121Sb Mössbauer spectroscopy of Sr5Rh2Sb (strontium rhodium antimonide) (I4/mcm) was studied in r²SCAN, where its chemical isomer shift of antimony with respect to InSb equals 1.10 mm/s, its Sb quadrupole coupling constant equals -1.05 mm/s, its Vzz at the Sb nucleus equals 2.39 ×10²¹ V/m² and its Sb quadrupolar asymmetry parameter ηQ equals 0.00.